Within r2SCAN+U, CaO$_8$PbV$_2$ (Cc) is found to have a heat of formation of -2.2 eV per atom. Within r2SCAN meta-GGA, NdYN2 (Pna21) is found to have a heat of formation of -1.7 eV per atom.